Computed values

Sr3P6O6N8 (P-3), O on N's site, site 6g at 0.03 0.33 0.39 | r2SCAN with HSE06 band edges | trap level E_t − E_v (-/+): 3.50 eV | trap depth E_c − E_t (-/+): 2.51 eV
HgCdTe2 (Pmn21), interstitial Cd | r2SCAN+rVV10 with HSE06 band edges (remark: further charges may be stable) | trap level E_t − E_v (+/2+): 0.45 eV | trap depth E_c − E_t (+/2+): 0.26 eV
monoclinic Zn2Si2As3P (C2, No. 5), substitutional cobalt impurity at the zinc site (CoZn) | HSE | trap level E_t − E_v (-/0): 1.31 eV | trap depth E_c − E_t (-/0): 0.48 eV
m-ZrO2, strontium-titanium pair (SrZr–TiZr) | PBE0 (remark: the host may rearrange around Sr_Zr–Ti_Zr(0)) | trap level E_t − E_v (2-/0): 1.83 eV
tetragonal CuAlSnSe4 (I-4, No. 82), substitutional cobalt impurity at the tin site (CoSn) | r2SCAN+rVV10 with HSE06 band edges | trap level E_t − E_v (0/+): 0.25 eV | trap depth E_c − E_t (0/+): 1.34 eV | trap level E_t − E_v (-/0): 0.53 eV | trap depth E_c − E_t (-/0): 1.06 eV | trap level E_t − E_v (2-/-): 1.21 eV | trap depth E_c − E_t (2-/-): 0.38 eV
α-quartz SiO2, missing oxygen atom (VO) | r2SCAN with HSE06 band edges (remark: further charges may be stable) | trap level E_t − E_v (0/2+): 2.42 eV | trap depth E_c − E_t (0/2+): 5.36 eV
AgIr(SO4)2 (C2/m), Sr on Ag's site | r2SCAN with HSE06 band edges (remark: further charges may be stable) | trap level E_t − E_v (0/+): 2.48 eV | trap depth E_c − E_t (0/+): 1.14 eV
orthorhombic NH4CsF2 (Pnma, No. 62), substitutional sulfur impurity at the fluorine site (SF), site 4c at 0.26 0.25 0.5 | DD-RSH-CAM (remark: further charges may be stable) | trap level E_t − E_v (+/3+): 5.06 eV | trap depth E_c − E_t (+/3+): 6.48 eV | trap level E_t − E_v (0/+): 6.09 eV | trap depth E_c − E_t (0/+): 5.46 eV | trap level E_t − E_v (-/0): 7.27 eV | trap depth E_c − E_t (-/0): 4.27 eV
weberite-type Y3TaO7 (C2221, No. 20), tantalum antisite on the yttrium site (TaY), site 8c at 0.23 0.27 0.26 | HSE (remark: further charges may be stable) | trap level E_t − E_v (4-/3-): 4.41 eV | trap depth E_c − E_t (4-/3-): 0.73 eV
Sn2O3 (R-3), O vacancy | DD-RSH-CAM (remark: further charges may be stable) | trap level E_t − E_v (0/2+): 1.00 eV | trap depth E_c − E_t (0/2+): 2.88 eV | trap level E_t − E_v (-/0): 2.86 eV | trap depth E_c − E_t (-/0): 1.02 eV | trap level E_t − E_v (2-/-): 3.16 eV | trap depth E_c − E_t (2-/-): 0.72 eV
orthorhombic ZnBeTe2 (Pmn21, No. 31), zinc antisite on the tellurium site (ZnTe), site 2a at 0 0.1 0.38 | r2SCAN+rVV10 with HSE06 band edges | trap level E_t − E_v (+/2+): 0.38 eV | trap depth E_c − E_t (+/2+): 2.19 eV | trap level E_t − E_v (0/+): 0.70 eV | trap depth E_c − E_t (0/+): 1.87 eV | trap level E_t − E_v (-/0): 1.22 eV | trap depth E_c − E_t (-/0): 1.35 eV
triclinic Ba2P2TeO9 (P-1, No. 2), hydrogen at an interstitial site (H_i) | r2SCAN with HSE06 band edges | trap level E_t − E_v (-/+): 3.32 eV | trap depth E_c − E_t (-/+): 1.84 eV